Compound & Symmetry & System & Theory & Remark & Result \\
\hline
211 MAX phase Nb2AlC & - & single-crystalline, (0001) top surface, I ∥ [11-20], specularity parameter p = 0 at all surfaces & r2SCAN + a Boltzmann size-effect model & not checked against measurements; its bulk resistivity comes from a calculation that missed its lab check & 295 K resistivity of a 5 nm-thick film 16.1 uOhm cm; 295 K resistivity of a 10 nm-thick film 13.9 uOhm cm; 295 K resistivity of a 20 nm-thick film 12.9 uOhm cm \\
Ni1 Sc1 & Pm-3m & no grain boundaries, completely diffuse surface scattering, orientation average & PBEsol + a Boltzmann size-effect model & not checked against measurements; its bulk resistivity comes from a calculation that missed its lab check & 295 K resistivity of a 5 nm-thick film 15.3 uOhm cm; 295 K resistivity of a 10 nm-thick film 11.7 uOhm cm; 295 K resistivity of a 20 nm-thick film 9.84 uOhm cm; 295 K resistivity of a 50 nm-thick film 8.78 uOhm cm \\
Ni3 Sn1 & Pmmn & (001)-oriented top face, current direction [100], single-crystalline, specularity p = 0, a axis shorter than b & r2SCAN + a Boltzmann size-effect model & not checked against measurements; its bulk resistivity comes from a calculation that missed its lab check & 295 K resistivity of a 5 nm-thick film 12.7 uOhm cm; 295 K resistivity of a 10 nm-thick film 10.0 uOhm cm; 295 K resistivity of a 20 nm-thick film 8.46 uOhm cm \\
Be2 Ta3 & P4/mbm & single-crystalline, (100) top surface, I ∥ [001], specularity parameter p = 0 at all surfaces & r2SCAN + a Boltzmann size-effect model & not checked against measurements; its bulk resistivity comes from a calculation that missed its lab check; the phonons aren't converged & 295 K resistivity of a 5 nm-thick film 26.6 uOhm cm; 295 K resistivity of a 10 nm-thick film 23.9 uOhm cm; 295 K resistivity of a 20 nm-thick film 22.6 uOhm cm \\
D023 Al3Zr & I4/mmm & (111) top surface, current along [1-10], single crystal with fully diffuse surfaces, D023 structure & r2SCAN + a Boltzmann size-effect model & not checked against measurements; its bulk resistivity comes from a calculation that missed its lab check & 295 K resistivity of a 5 nm-thick film 20.8 uOhm cm; 295 K resistivity of a 10 nm-thick film 15.5 uOhm cm; 295 K resistivity of a 20 nm-thick film 12.2 uOhm cm \\
Cu1 S2 & Pnnm & (110)-oriented single crystal, current in the (110) plane at 90° to [001], completely diffuse boundary scattering at the surfaces & r2SCAN + a Boltzmann size-effect model & not checked against measurements; its bulk resistivity comes from a calculation that missed its lab check & 295 K resistivity of a 5 nm-thick film 37.8 uOhm cm; 295 K resistivity of a 10 nm-thick film 30.0 uOhm cm; 295 K resistivity of a 20 nm-thick film 26.0 uOhm cm \\
Pt2Mo-type VNi2 & Immm & (111)-oriented single crystal, current in the (111) plane at 90° to [1-10], completely diffuse boundary scattering at the surfaces & r2SCAN + a Boltzmann size-effect model & not checked against measurements; its bulk resistivity comes from a calculation that missed its lab check & 295 K resistivity of a 5 nm-thick film 66.9 uOhm cm; 295 K resistivity of a 10 nm-thick film 53.9 uOhm cm; 295 K resistivity of a 20 nm-thick film 47.1 uOhm cm \\
CaAg & Cmcm & (001) top surface, current in that plane and perpendicular to [100], single crystal with fully diffuse surfaces & r2SCAN + a Boltzmann size-effect model & not checked against measurements; its bulk resistivity comes from a calculation that missed its lab check & 295 K resistivity of a 5 nm-thick film 32.7 uOhm cm; 295 K resistivity of a 10 nm-thick film 24.5 uOhm cm; 295 K resistivity of a 20 nm-thick film 19.2 uOhm cm \\
CsCl-type RhBe & - & no grain boundaries, completely diffuse surface scattering, orientation average & RPBE + a Boltzmann size-effect model & not checked against measurements; its bulk resistivity comes from a calculation that missed its lab check & 295 K resistivity of a 5 nm-thick film 12.0 uOhm cm; 295 K resistivity of a 10 nm-thick film 9.31 uOhm cm; 295 K resistivity of a 20 nm-thick film 7.90 uOhm cm; 295 K resistivity of a 50 nm-thick film 7.09 uOhm cm \\
Ni2 Si2 Y1 & I4/mmm & (001)-oriented single crystal, current in the (001) plane at 90° to [100], completely diffuse boundary scattering at the surfaces & r2SCAN + a Boltzmann size-effect model & not checked against measurements; its bulk resistivity comes from a calculation that missed its lab check & 295 K resistivity of a 5 nm-thick film 32.7 uOhm cm; 295 K resistivity of a 10 nm-thick film 27.3 uOhm cm; 295 K resistivity of a 20 nm-thick film 24.2 uOhm cm \\
hcp Ca & - & (11-20)-oriented single crystal, current in the (11-20) plane at 90° to [0001], completely diffuse boundary scattering at the surfaces & r2SCAN + a Boltzmann size-effect model & - & 295 K resistivity of a 5 nm-thick film 27.8 uOhm cm; 295 K resistivity of a 10 nm-thick film 19.0 uOhm cm; 295 K resistivity of a 20 nm-thick film 14.0 uOhm cm \\
B2 MgAu & Pm-3m & (110) top surface, current along [001], single crystal with fully diffuse surfaces & r2SCAN + a Boltzmann size-effect model & not checked against measurements; its bulk resistivity comes from a calculation that missed its lab check & 295 K resistivity of a 5 nm-thick film 11.1 uOhm cm; 295 K resistivity of a 10 nm-thick film 8.81 uOhm cm; 295 K resistivity of a 20 nm-thick film 7.40 uOhm cm \\
CrB-type VB & - & (011)-oriented single crystal, current in the (011) plane at 90° to [100], completely diffuse boundary scattering at the surfaces & r2SCAN + a Boltzmann size-effect model & not checked against measurements; its bulk resistivity comes from a calculation that missed its lab check & 295 K resistivity of a 5 nm-thick film 19.8 uOhm cm; 295 K resistivity of a 10 nm-thick film 14.5 uOhm cm; 295 K resistivity of a 20 nm-thick film 11.5 uOhm cm \\
Heusler ScNi2In & - & (111)-oriented single crystal, current in the (111) plane at 90° to [10-1], completely diffuse boundary scattering at the surfaces & r2SCAN + a Boltzmann size-effect model & not checked against measurements; its bulk resistivity comes from a calculation that missed its lab check & 295 K resistivity of a 5 nm-thick film 27.3 uOhm cm; 295 K resistivity of a 10 nm-thick film 20.6 uOhm cm; 295 K resistivity of a 20 nm-thick film 17.4 uOhm cm \\
Ag2 Ca1 Ge2 & I4/mmm & single-crystalline, (101) top surface, I ∥ [010], specularity parameter p = 0 at all surfaces & r2SCAN + a Boltzmann size-effect model & not checked against measurements; its bulk resistivity comes from a calculation that missed its lab check & 295 K resistivity of a 5 nm-thick film 31.0 uOhm cm; 295 K resistivity of a 10 nm-thick film 22.4 uOhm cm; 295 K resistivity of a 20 nm-thick film 17.8 uOhm cm \\
D022 TaNi3 & I4/mmm & (110) top surface, current in that plane and perpendicular to [1-11], single crystal with fully diffuse surfaces & r2SCAN + a Boltzmann size-effect model & not checked against measurements; its bulk resistivity comes from a calculation that missed its lab check & 295 K resistivity of a 5 nm-thick film 25.6 uOhm cm; 295 K resistivity of a 10 nm-thick film 18.0 uOhm cm; 295 K resistivity of a 20 nm-thick film 13.7 uOhm cm \\
Ir3 Mo1 & P6_3/mmc & single-crystalline, (10-10) top surface, I ∥ [0001], specularity parameter p = 0 at all surfaces & r2SCAN + a Boltzmann size-effect model & not checked against measurements; its bulk resistivity comes from a calculation that missed its lab check & 295 K resistivity of a 5 nm-thick film 20.1 uOhm cm; 295 K resistivity of a 10 nm-thick film 17.4 uOhm cm; 295 K resistivity of a 20 nm-thick film 15.8 uOhm cm \\
As1 Cu2 & P4/nmm & (110)-oriented single crystal, current in the (110) plane at 90° to [1-10], completely diffuse boundary scattering at the surfaces & r2SCAN + a Boltzmann size-effect model & not checked against measurements; its bulk resistivity comes from a calculation that missed its lab check & 295 K resistivity of a 5 nm-thick film 31.8 uOhm cm; 295 K resistivity of a 10 nm-thick film 24.7 uOhm cm; 295 K resistivity of a 20 nm-thick film 20.9 uOhm cm \\
Ru2 Sc1 & P6_3/mmc & single-crystalline, (11-20) top surface, I ∥ [0001], specularity parameter p = 0 at all surfaces & r2SCAN + a Boltzmann size-effect model & not checked against measurements; its bulk resistivity comes from a calculation that missed its lab check & 295 K resistivity of a 5 nm-thick film 49.6 uOhm cm; 295 K resistivity of a 10 nm-thick film 47.1 uOhm cm; 295 K resistivity of a 20 nm-thick film 46.0 uOhm cm \\
Mg & Im-3m & (111) top surface, current in that plane and perpendicular to [10-1], single crystal with fully diffuse surfaces & r2SCAN + a Boltzmann size-effect model & the phonons aren't converged; the lattice has imaginary phonons at 295 K in one or more functionals & 295 K resistivity of a 5 nm-thick film 14.2 uOhm cm; 295 K resistivity of a 10 nm-thick film 10.4 uOhm cm; 295 K resistivity of a 20 nm-thick film 8.22 uOhm cm \\
L12 VRh3 & - & no grain boundaries, completely diffuse surface scattering, orientation average & r2SCAN + a Boltzmann size-effect model & not checked against measurements; its bulk resistivity comes from a calculation that missed its lab check & 295 K resistivity of a 5 nm-thick film 19.3 uOhm cm; 295 K resistivity of a 10 nm-thick film 14.9 uOhm cm; 295 K resistivity of a 20 nm-thick film 12.6 uOhm cm; 295 K resistivity of a 50 nm-thick film 11.1 uOhm cm \\
Mo1 Ni3 & Pmmn & (100)-oriented top face, current direction [001], single-crystalline, specularity p = 0, a axis shorter than b & r2SCAN + a Boltzmann size-effect model & not checked against measurements; its bulk resistivity comes from a calculation that missed its lab check & 295 K resistivity of a 5 nm-thick film 78.0 uOhm cm; 295 K resistivity of a 10 nm-thick film 68.1 uOhm cm; 295 K resistivity of a 20 nm-thick film 62.8 uOhm cm \\
Au2 Ga2 In1 & P6_3/mmc & single-crystalline, (10-11) top surface, I ∥ [-12-10], specularity parameter p = 0 at all surfaces & r2SCAN + a Boltzmann size-effect model & not checked against measurements; its bulk resistivity comes from a calculation that missed its lab check & 295 K resistivity of a 5 nm-thick film 19.3 uOhm cm; 295 K resistivity of a 10 nm-thick film 14.7 uOhm cm; 295 K resistivity of a 20 nm-thick film 12.1 uOhm cm \\
Cu2 La1 & P6/mmm & (0001)-oriented single crystal, current in the (0001) plane at 90° to [11-20], completely diffuse boundary scattering at the surfaces & r2SCAN + a Boltzmann size-effect model & not checked against measurements; its bulk resistivity comes from a calculation that missed its lab check & 295 K resistivity of a 5 nm-thick film 22.1 uOhm cm; 295 K resistivity of a 10 nm-thick film 19.3 uOhm cm; 295 K resistivity of a 20 nm-thick film 17.9 uOhm cm \\
Heusler Cu2HfAl & - & no grain boundaries, completely diffuse surface scattering, orientation average & PBEsol + a Boltzmann size-effect model & not checked against measurements; its bulk resistivity comes from a calculation that missed its lab check & 295 K resistivity of a 5 nm-thick film 24.6 uOhm cm; 295 K resistivity of a 10 nm-thick film 18.9 uOhm cm; 295 K resistivity of a 20 nm-thick film 15.9 uOhm cm; 295 K resistivity of a 50 nm-thick film 14.3 uOhm cm \\
ordered PtCd0.5Zn0.5 & P4/mmm & (100)-oriented single crystal, current in the (100) plane at 90° to [010], completely diffuse boundary scattering at the surfaces & r2SCAN + a Boltzmann size-effect model & not checked against measurements; its bulk resistivity comes from a calculation that missed its lab check & 295 K resistivity of a 5 nm-thick film 13.5 uOhm cm; 295 K resistivity of a 10 nm-thick film 8.35 uOhm cm; 295 K resistivity of a 20 nm-thick film 5.54 uOhm cm \\
cubic Laves phase Al2Sc & - & (001)-oriented single crystal, current in the (001) plane at 90° to [110], completely diffuse boundary scattering at the surfaces & r2SCAN + a Boltzmann size-effect model & not checked against measurements; its bulk resistivity comes from a calculation that missed its lab check & 295 K resistivity of a 5 nm-thick film 27.3 uOhm cm; 295 K resistivity of a 10 nm-thick film 22.0 uOhm cm; 295 K resistivity of a 20 nm-thick film 18.9 uOhm cm \\
Hf2 Si1 & I4/mcm & no grain boundaries, completely diffuse surface scattering, orientation average & RPBE + a Boltzmann size-effect model & not checked against measurements; its bulk resistivity comes from a calculation that missed its lab check & 295 K resistivity of a 5 nm-thick film 58.1 uOhm cm; 295 K resistivity of a 10 nm-thick film 45.0 uOhm cm; 295 K resistivity of a 20 nm-thick film 37.9 uOhm cm; 295 K resistivity of a 50 nm-thick film 33.8 uOhm cm \\
β-MgPd3 & - & (111)-oriented single crystal, current in the (111) plane at 90° to [10-1], completely diffuse boundary scattering at the surfaces & r2SCAN + a Boltzmann size-effect model & not checked against measurements; its bulk resistivity comes from a calculation that missed its lab check & 295 K resistivity of a 5 nm-thick film 18.5 uOhm cm; 295 K resistivity of a 10 nm-thick film 13.6 uOhm cm; 295 K resistivity of a 20 nm-thick film 11.0 uOhm cm \\
ε-Ti2N & P42/mnm & (111) top surface, current in that plane and perpendicular to [10-1], single crystal with fully diffuse surfaces & r2SCAN + a Boltzmann size-effect model & not checked against measurements; its bulk resistivity comes from a calculation that missed its lab check & 295 K resistivity of a 5 nm-thick film 55.0 uOhm cm; 295 K resistivity of a 10 nm-thick film 44.0 uOhm cm; 295 K resistivity of a 20 nm-thick film 38.5 uOhm cm \\
nickeline (NiAs) & P6_3/mmc & (10-11)-oriented single crystal, current in the (10-11) plane at 90° to [-12-10], completely diffuse boundary scattering at the surfaces & r2SCAN + a Boltzmann size-effect model & not checked against measurements; its bulk resistivity comes from a calculation that missed its lab check; the lattice has imaginary phonons at 295 K in one or more functionals & 295 K resistivity of a 5 nm-thick film 21.6 uOhm cm; 295 K resistivity of a 10 nm-thick film 17.6 uOhm cm; 295 K resistivity of a 20 nm-thick film 15.8 uOhm cm \\
Ru2 Si1 & Pnma & single-crystalline, (110) top surface, I ∥ [1-10], specularity parameter p = 0 at all surfaces & r2SCAN + a Boltzmann size-effect model & not checked against measurements; its bulk resistivity comes from a calculation that missed its lab check & 295 K resistivity of a 5 nm-thick film 59.4 uOhm cm; 295 K resistivity of a 10 nm-thick film 52.7 uOhm cm; 295 K resistivity of a 20 nm-thick film 49.1 uOhm cm \\